DFT results

* Fe$_2$ScNaO$_4$ [No. 123]: PET-OMat-S (machine-learned potential) bulk modulus 95 GPa
* CdSnSe$_2$, sheet: r²SCAN (remark: doubtful) ionization energy 5.71 eV
* ordered AlAs$_{0.5}$Sb$_{0.5}$ [No. 216]: GGA-PBEsol bulk modulus 61 GPa
* Fe$_2$TaSc [No. 225], constrained to the TiTaFe$_2$ lattice: r²SCAN net spin moment 0.00 μ_B/atom
* CoAuLa$_2$Sb$_4$ [No. 115]: DFT-LDA average volume per atom 24.0 Å³ per atom
* CuI, sheet, +3% uniaxial strain in its plane, at right angles to a shortest lattice vector: HSEsol ionization energy 5.82 eV
* GaBi$_2$SbTe$_6$, sheet: r²SCAN theoretical direct band gap 0.794 eV
* Si4GeC3 [P-43m], -3% biaxial strain in the (110) plane: GGA-PBE D(E) averaged from about 0.2 eV below to about 0.2 eV above E$_F$ 0.127 states/eV per atom, mean in-plane normal stress in the tension-positive convention -11.32 GPa